First-principles data

Crystal & Symmetry & Case & Theory & Remark & Result \\
\hline
Er3AlC & Pm-3m & electrons & HSE06 & - & highest power factor over relaxation time (300 K) 3.4 ×10¹⁰ W/(m K² s); highest power factor over relaxation time (600 K) 9.5 ×10¹⁰ W/(m K² s); highest power factor over relaxation time (900 K) 19 ×10¹⁰ W/(m K² s) \\
triclinic V$_{2}$Si$_{2}$O$_{7}$ & P$\bar{1}$ & calculated at 300 K & r²SCAN+U & - & median free path (heat carriers) 28 nm; median speed (heat carriers) 4.1 km/s; median lifetime (heat carriers) 5.8 ps \\
triclinic Cr$_{3}$(PO$_{4}$)$_{2}$ & P$\bar{1}$ & - & HSE06 & - & electronic permittivity 3.11; refractive index 1.76; birefringence 0.065; reflectance below the gap 0.076; electronic polarisability 15.3 Å³ per formula unit \\
rhombohedral MoTeO$_{6}$ & R$\bar{3}$ & calculated at 300 K & r²SCAN & - & lattice thermal conductivity 21 W/(m K); isotopically pure lattice thermal conductivity 21 W/(m K); lattice thermal conductivity in 100 nm grains 14 W/(m K); lattice thermal diffusivity 8.2 mm²/s; isochoric heat capacity 2.50 MJ/(m³ K); heat capacity weighted anharmonic linewidth percent of frequency 1.8 \\
tetragonal Ba$_{4}$Hf$_{3}$O$_{10}$ & I4/mmm & calculated at 300 K & r²SCAN & - & lattice thermal conductivity 4.5 W/(m K); isotopically pure lattice thermal conductivity 4.5 W/(m K); lattice thermal conductivity in 100 nm grains 3.5 W/(m K); lattice thermal diffusivity 2.0 mm²/s; isochoric heat capacity 2.26 MJ/(m³ K); heat capacity weighted anharmonic linewidth percent of frequency 2.5 \\
AgBi2SbS6 & R3 & - & r²SCAN and r²SCAN+rVV10 & - & static permittivity 30.7 \\
Ba4BiSbO & I4mm & electrons & HSE06 + SOC & - & Seebeck coefficient at 900 K (doping 1e+18 per cm³) -385 μV/K; Seebeck coefficient at 900 K (doping 1e+19 per cm³) -297 μV/K; Seebeck coefficient at 900 K (doping 1e+20 per cm³) -142 μV/K \\
monoclinic MnZrTe$_{3}$ & P2$_{1}$/m & - & r²SCAN+rVV10 & - & mean phonon frequency 121 cm-1; Debye temperature of the mean phonon frequency 233 K; widest phonon gap 0 cm-1; zero point energy 22.6 meV/atom; isochoric specific heat at 298 K 0.228 J/(g K) \\
Mg$_{3}$B$_{7}$O$_{13}$F boracite & - & - & r²SCAN & - & highest polar longitudinal frequency 1432 cm-1 \\
monoclinic Ba$_{2}$In$_{2}$O$_{5}$ & C2/m & - & r²SCAN & without LO-TO splitting & top optical phonon 586 cm-1 \\
tetragonal ordered Cd$_{0.75}$Zn$_{0.25}$Te & I$\bar{4}$2m & - & r²SCAN & - & mean static permittivity 10.5; mean polar phonon 21 meV; mean phonon 13 meV \\
wurtzite-stannite ZnAg2GeS4 & - & - & r²SCAN & - & static permittivity 8.9 \\
orthorhombic CsYZnSe$_{3}$ & Cmcm & - & r²SCAN+rVV10 & - & highest phonon frequency 250 cm-1; highest longitudinal phonon frequency at gamma 250 cm-1; mean phonon frequency 126 cm-1; Debye temperature of the mean phonon frequency 241 K; widest phonon gap 0 cm-1; zero point energy 23.4 meV/atom \\
orthorhombic Ba$_{2}$MgAsP & Cmc2$_{1}$ & - & r²SCAN+rVV10 & - & mean on site force constant (Ba) 72 N/m; mean on site force constant (Mg) 73 N/m; mean on site force constant (As) 78 N/m; mean on site force constant (P) 86 N/m \\
Fe2TeO6 & P42/mnm & O 1s core level & HSE06 & - & binding energy from the valence band top 526.96 eV \\
monoclinic Ag$_{2}$CdSnSeS$_{3}$ & Cm & - & r²SCAN and r²SCAN+rVV10 & - & electronic permittivity 7.41; ionic permittivity 2.99; refractive index 2.72; birefringence 0.071; reflectance below the gap 0.214; electronic polarisability 32.4 Å³ per formula unit \\
CaMn$_{2}$O$_{4}$ marokite & - & calculated at 600 K & r²SCAN+U & - & cubic forces at classical thermal displacements percent of harmonic 21; four phonon percent of heat carrying phonons scattering 19; tunnelling percent of conductivity 24 \\
1T-MoS$_{2}$ & P$\bar{3}$m1 & - & r²SCAN+rVV10 & - & percent change of axes for 1 percent of volume (a) 0.08; percent change of axes for 1 percent of volume (c) 0.83 \\
orthorhombic Tl$_{2}$P$_{2}$S$_{6}$ & Immm & holes in the valence band & r²SCAN + SOC & - & Seebeck coefficient at 300 K (doping 1e+18 per cm³) 665 μV/K; Seebeck coefficient at 300 K (doping 1e+19 per cm³) 467 μV/K; Seebeck coefficient at 300 K (doping 1e+20 per cm³) 270 μV/K; Seebeck coefficient at 300 K (doping 1e+21 per cm³) 99 μV/K \\
rhombohedral CsBO$_{2}$ & R$\bar{3}$c & - & r²SCAN & - & calculated band gap 4.39 eV \\
NaVSe2 & R-3m & - & r²SCAN & - & mean phonon frequency 152 cm-1; Debye temperature of the mean phonon frequency 291 K; widest phonon gap 0 cm-1; zero point energy 28.3 meV/atom; isochoric specific heat at 298 K 0.410 J/(g K) \\
cubic Sc$_{3}$TlB & Pm$\bar{3}$m & - & r²SCAN & without LO-TO splitting & top optical phonon 464 cm-1 \\
tetragonal LaAlO$_{3}$ & I4/mcm & electron carriers & r²SCAN + SOC & - & Seebeck coefficient at 300 K (doping 1e+18 per cm³) -421 μV/K; Seebeck coefficient at 300 K (doping 1e+19 per cm³) -230 μV/K; Seebeck coefficient at 300 K (doping 1e+20 per cm³) -78 μV/K; Seebeck coefficient at 300 K (doping 1e+21 per cm³) -22 μV/K \\
rhombohedral GaCr$_{3}$HfSe$_{8}$ & R3m & - & r²SCAN and PBEsol+U & - & electronic permittivity 12.2; ionic permittivity 3.13; refractive index 3.49; birefringence 0.173; reflectance below the gap 0.308; electronic polarisability 55.3 Å³ per formula unit \\